DFT results

rev-vdW-DF2 gives Mo(CH2CHCHCH2)2 on the (110) surface of molybdenum a shortest molybdenum-molybdenum bond from adsorbate to surface of 2.41 Å, a nearest-neighbour C_ads–Mo_surf distance of 2.16 Å, a nearest-neighbour H_ads–Mo_surf distance of 2.11 Å, a maximum Mo-C bond length within the adsorbate of 2.49 Å, a largest C-C bond length inside the adsorbate of 1.49 Å and a C-H bond length of the adsorbed species of 1.14 Å.
rev-vdW-DF2 gives Sc7P3 [P63mc, #186] (remark: not checked against measurements) a ΔGf(200 °C) in the harmonic approximation, relative to solid Sc and black P of -0.998 eV per atom, a ΔGf(300 °C) in the harmonic approximation, relative to solid Sc and black P of -0.996 eV per atom and a ΔGf(400 °C) in the harmonic approximation, relative to solid Sc and black P of -0.994 eV per atom.
LAK on r²SCAN geometries gives heavily doped InGaZnO4 (R3m) in which 3.1×10²¹ antimony atoms per cm³ replace 25% of the gallium atoms (gallium and zinc occupying different crystal layers, neutral dopant superlattice, r2SCAN cell parameters of the undoped host, SOC excluded) (remark: not checked against measurements; the conduction band edge is ill-defined) a doping-induced shift of the lowest level of the split conduction band edge of -1.281 eV, a spectral weight of the lowest level of the split conduction band edge of 63 %, a doping-induced energy shift of the second level from the bottom of the split CB edge manifold of 1.240 eV and an unfolded spectral weight of the second-lowest component of the split conduction band minimum of 34 %.
LC-ωPBE-D3(BJ)/SMD//B3LYP-D4 gives aqueous acid attack by H3O⁺ on cluster-modeled SiCN (Si(CH3)(NH2)2-NHSiH3) with hydrolytic Si-N bond rupture (3 additional explicit waters, etchant concentration 1 mol/L, associative mechanism, alternative to the lowest-energy path located) (remark: this method missed its lab check; ωB97M-V's Si-N barriers are far below those from measured etch rates) a Gibbs free energy barrier at 25 °C (largest rise from the reactants or any preceding minimum) of 77.1 kJ/mol.
harmonic transition-state theory on RPBE//rev-vdW-DF2 predicts that the step in which adsorbed AlH3Cl and adsorbed RuCl3 react to give adsorbed RuHCl3 and adsorbed AlH2Cl on Al-terminated RuAl(100) (remark: a bond is so stretched that an adsorbate may be little more than its pieces; the barrier may be far too high, as the path may not begin at the reactant's lowest pose; no saddle was found on the path) has a log10 k_fwd (s⁻¹ per site, unit coverages) at 200 °C of 3.9, a log10 k_fwd (s⁻¹ per site, unit coverages) at 300 °C of 5.8 and a log10 k_fwd (s⁻¹ per site, unit coverages) at 400 °C of 7.1.
transition-state theory on optB88-vdW//r²SCAN+rVV10 gives the reaction Ta(NMe2)5 → Ta(NMe2)4* + NMe2* (Ta(NMe2)5 = pentakis(dimethylamido)tantalum) at a full inhibitor layer of acetylacetone (enol) (bound by Hacac → C5H7O2* + ½ H2; 2.5 per nm²) on bare Ru(0001) (1.57 nm² cell, gas at 10 Pa) (remark: not checked against measurements; from a constrained structure, not a true saddle; the inhibitors move aside, over an unknown barrier; with estimated vibrations) a log10 of the first-order rate constant for reaction of the adsorbed species, in s⁻¹, at 250 °C of -16.2.
ωB97M-V//r²SCAN+rVV10 predicts that the reaction [C2H3O2]* + HfI4 → I* + [C2H3O2]HfI3 at a full inhibitor layer of acetic acid (bound by AcOH + NH2* → C2H3O2* + NH3; 4.3 per nm²), less one molecule per cell, on amorphous Si3N4 with 4.3 NH2 and 4.3 NH per nm² (1.16 nm² cell) (remark: not checked against measurements; its edge-sharing tetrahedra may be unusually reactive; one patch of a glass that a learned potential made; the slab has a lower form) has a TS energy relative to separated reactants of 0.48 eV, a barrier height measured from the adsorbed state of 2.73 eV, an E(adsorbed products) − E(separated reactants) of -0.96 eV and a reaction energy from the separated reactants to the separated products of 0.11 eV.
PBEsol on HSE06 geometries predicts that V_O-Ti_Hf in baddeleyite-type HfO2 (charge +1, spin 1/2, on the O site with 3 Hf at a mean 2.08 Å, about C1 symmetry, nucleus: Hf with 7 O at 2.06 to 2.27 Å, 3.32 Å from the atom with the most spin) has a local spin population from Voronoi analysis of 0.005 electrons.